First-principles data

zinc-blende GaAs (F-43m), P on Ga's site, charge +1, spin 1/2, about C3v symmetry, nucleus: As with 4 Ga at 2.45 Å, 7.99 Å from the atom with the most spin, mean of 6 alike by PBEsol on HSE06 geometries (remark: rough, as it's sensitive to the k-mesh; the isotropic part lacks core polarization; in a test radical the isotropic part was over 25% off the all-electron value) => A$_{iso}$(⁷⁵As) 26.8 MHz, axial hyperfine interaction parameter b for ⁷⁵As (where A∥ = a + 2b) 0.55 MHz